DFT results

Sb on Ga's site in wurtzite GaN (space group P63mc) (charge +1, 1 unpaired electron, no free-carrier scattering, 1e20 defects/cm³, averaged over directions) was studied in r2SCAN + T-matrix and Boltzmann transport (remark: this method missed its lab check on dopants that give free carriers; the defect's scattering is probably a little low; leaves out scattering by the defect's spin or reorientation), where its LTC at room temperature with the defect modelled solely by changes in interatomic force constants equals 70.0 W/(m·K).